Calculated properties

crystal & space group & case & functional & remark & result & experiment \\
\hline
cubic Al$_2$CuTi & Fm$\bar{3}$m & - & N12 & - & mean density of states in a window of roughly ±0.2 eV centred on E$_F$ 0.903 states/eV per atom; average v$_F$ 2.749 10⁵ m/s & - \\
tetragonal NbTiHfGe & P4mm & - & r2SCAN+SOC & - & mean density of states in a window of roughly ±0.2 eV centred on E$_F$ 0.714 states/eV per atom; average v$_F$ 3.406 10⁵ m/s & - \\
L12-ordered PtFe$_3$ & - & +3% (111) biaxial strain & r2SCAN+SOC & - & mean density of states in a window of roughly ±0.2 eV centred on E$_F$ 0.617 states/eV per atom; maximum site-projected spin moment 3.068 Bohr magnetons; largest single-atom μ$_{orb}$ (magnitude) 0.080 Bohr magnetons & unstrained PtFe3 (Cu3Au type, Pm-3m): ordered moment 2.7 μB (for Fe, 4.2 K, atomically ordered) \\
trigonal TaAl$_2$C$_3$ & P$\bar{3}$m1 & at the lattice parameters of Zr$_2$TaC$_3$ & DFT (r2SCAN) & - & mean density of states in a window of roughly ±0.2 eV centred on E$_F$ 0.287 states/eV per atom & - \\
trigonal In$_2$NAs & P3m1 & - & hybrid DFT (HSE06) & - & mean density of states in a window of roughly ±0.2 eV centred on E$_F$ 0.133 states/eV per atom & - \\
SrNiSi2 & R3m & - & r2SCAN+rVV10 & - & mean density of states in a window of roughly ±0.2 eV centred on E$_F$ 0.310 states/eV per atom; average v$_F$ 4.837 10⁵ m/s & - \\
Au (gold) & - & ε_[111] = -0.75%, uniaxial & MS0 & - & mean density of states in a window of roughly ±0.2 eV centred on E$_F$ 0.280 states/eV per atom; average v$_F$ 13.53 10⁵ m/s; direction-averaged ω$_p$ 9.058 eV; in-plane Drude plasma frequency 9.070 eV; Drude ħω_p (c-axis component) 9.034 eV; mean ρ$_0$ × λ over crystal directions 8.245 10⁻¹⁶ Ω m² & unstrained Au (Fm-3m): plasma energy 8.6 eV (Drude fit to optical data), plasma energy 9.1 eV (Drude model parameter), plasma energy 8.9 eV (Drude fit with constant interband permittivity) \\
L12 trinickel silicide & - & - & hybrid DFT (HSE06) & - & mean density of states in a window of roughly ±0.2 eV centred on E$_F$ 0.337 states/eV per atom; average v$_F$ 1.940 10⁵ m/s & - \\
Ta2Ag & P4/nmm & - & vdW-DF3-opt2 & - & mean density of states in a window of roughly ±0.2 eV centred on E$_F$ 0.653 states/eV per atom & - \\
monoclinic In$_2$PdAu & Pm & - & DFT (r2SCAN) & - & mean density of states in a window of roughly ±0.2 eV centred on E$_F$ 0.401 states/eV per atom; direction-averaged ω$_p$ 7.222 eV; mean ρ$_0$ × λ over crystal directions 10.13 10⁻¹⁶ Ω m² & - \\
cubic AlCu$_4$Sc & F$\bar{4}$3m & - & DFT-PBEsol & - & mean density of states in a window of roughly ±0.2 eV centred on E$_F$ 0.179 states/eV per atom & - \\
trigonal ZrHf$_2$CN$_2$ & P3m1 & - & SCAN+rVV10 & - & mean density of states in a window of roughly ±0.2 eV centred on E$_F$ 0.253 states/eV per atom & - \\
Ta4InGeN2 & P-6m2 & - & DFT-PBEsol & - & mean density of states in a window of roughly ±0.2 eV centred on E$_F$ 0.413 states/eV per atom; modulus of rigidity (Hill average) 86.05 GPa; Young's modulus (Voigt–Reuss–Hill average) 226.6 GPa; elastic constant C$_{11}$ 281.6 GPa; elastic constant C$_{12}$ 148.6 GPa; elastic constant C$_{13}$ 171.8 GPa & - \\
CsCl-type ruthenium monoaluminide & - & - & hybrid DFT (HSE06) & - & mean density of states in a window of roughly ±0.2 eV centred on E$_F$ 0.632 states/eV per atom; average v$_F$ 6.712 10⁵ m/s & - \\
tetragonal SnLaN & P4/nmm & at the lattice parameters of LaSnO & MS2 & - & mean density of states in a window of roughly ±0.2 eV centred on E$_F$ 0.861 states/eV per atom & - \\
tetragonal RuLaBN & P4/nmm & - & DFT (LDA) & - & mean density of states in a window of roughly ±0.2 eV centred on E$_F$ 0.419 states/eV per atom & - \\
tetragonal In$_3$CuLu & I4mm & - & DFT (r2SCAN) & - & mean density of states in a window of roughly ±0.2 eV centred on E$_F$ 0.215 states/eV per atom; direction-averaged ω$_p$ 4.278 eV; in-plane Drude plasma frequency 4.837 eV; Drude ħω_p (c-axis component) 2.849 eV; mean ρ$_0$ × λ over crystal directions 25.61 10⁻¹⁶ Ω m²; bulk resistivity × MFP, basal plane 20.62 10⁻¹⁶ Ω m² & - \\
cubic WV$_4$Zr & F$\bar{4}$3m & - & OFR2 & - & mean density of states in a window of roughly ±0.2 eV centred on E$_F$ 1.479 states/eV per atom & - \\
ScMoCr4 & F-43m & - & DFT (LDA) & - & mean density of states in a window of roughly ±0.2 eV centred on E$_F$ 0.678 states/eV per atom & - \\
tetragonal CuPt$_2$Mo & P4/mmm & - & TPSS & - & mean density of states in a window of roughly ±0.2 eV centred on E$_F$ 0.529 states/eV per atom; average v$_F$ 5.397 10⁵ m/s & - \\
LuPd2Ag & P4/mmm & on the lattice of ScPd2Ag & AM05 & - & mean density of states in a window of roughly ±0.2 eV centred on E$_F$ 0.425 states/eV per atom; average v$_F$ 2.639 10⁵ m/s & - \\
tetragonal AlWTi$_2$ & P4/mmm & - & r2SCAN+rVV10 & - & mean density of states in a window of roughly ±0.2 eV centred on E$_F$ 0.549 states/eV per atom; average v$_F$ 4.214 10⁵ m/s & - \\
tetragonal Cd$_3$Ir$_2$Fe & P4/mmm & at the lattice parameters of FeIr$_2$Al$_3$ & hybrid DFT (HSE06) & - & mean density of states in a window of roughly ±0.2 eV centred on E$_F$ 0.258 states/eV per atom; DOS spin polarization near E$_F$ -26.68 %; maximum site-projected spin moment 2.960 Bohr magnetons & - \\
trigonal ZrLuY & P3m1 & - & DFT (r2SCAN) & - & mean density of states in a window of roughly ±0.2 eV centred on E$_F$ 1.347 states/eV per atom; average v$_F$ 2.517 10⁵ m/s; direction-averaged ω$_p$ 3.301 eV; in-plane Drude plasma frequency 3.623 eV; Drude ħω_p (c-axis component) 2.538 eV; mean ρ$_0$ × λ over crystal directions 13.98 10⁻¹⁶ Ω m² & - \\
orthorhombic SnTe (tin monotelluride) & Pnma & - & DFT (LDA) & - & mean density of states in a window of roughly ±0.2 eV centred on E$_F$ 0.052 states/eV per atom & - \\
NaZr2PTe2 & R-3m & on the lattice of NaZr2AsTe2 & DFT (LDA) & - & mean density of states in a window of roughly ±0.2 eV centred on E$_F$ 0.292 states/eV per atom & - \\
cubic Fe$_4$TiTa & F$\bar{4}$3m & - & r2SCAN+rVV10 & doubtful & mean density of states in a window of roughly ±0.2 eV centred on E$_F$ 0.695 states/eV per atom; DOS spin polarization near E$_F$ -13.09 %; maximum site-projected spin moment 2.361 Bohr magnetons & - \\
tetragonal Al$_2$ZnW & I$\bar{4}$m2 & P = 10 GPa & DFT (r2SCAN) & - & mean density of states in a window of roughly ±0.2 eV centred on E$_F$ 0.115 states/eV per atom & - \\
T′-lanthanum copper oxide & - & - & DFT (r2SCAN) & - & mean density of states in a window of roughly ±0.2 eV centred on E$_F$ 0.108 states/eV per atom & - \\
tetragonal CuPt$_2$Si & P4/mmm & - & vdW-DF3-opt1 & - & mean density of states in a window of roughly ±0.2 eV centred on E$_F$ 0.369 states/eV per atom; average v$_F$ 6.352 10⁵ m/s & - \\
NbTaAl2 & Cmmm & - & DFT (r2SCAN) & - & mean density of states in a window of roughly ±0.2 eV centred on E$_F$ 0.437 states/eV per atom & - \\
PbSi3Ge4 & R3m & - & optB88-vdW & - & mean density of states in a window of roughly ±0.2 eV centred on E$_F$ 0.132 states/eV per atom & - \\